Task: estimate the r²SCAN result for an O atom (neighbours Zn at 1.80 Å (which has 3 O), Zn at 1.84 Å (3 O), In at 2.13 Å (6 O); 3.55 Å from the defect) at an O vacancy holding one H (charge +1; as H on metal; the missing O was bonded to 2 In and 1 Zn; nearest metals In at 1.7 Å, In at 2.4 Å, Ga at 3.1 Å, Zn at 3.3 Å and In at 3.6 Å) in amorphous InGaZnO4 of low density (4.75 g/cm³) (remark: not checked against measurements; a learned potential made the glass; without the cell's charged background, about 0.2 eV higher per unit of positive charge; with the core hole its sign may differ).
Answer: initial-state O 1s binding-energy shift (relative to its element's mean in the defect-free film) 0.01 eV and initial-state O 1s binding-energy shift (relative to the same atom without the defect) 0.70 eV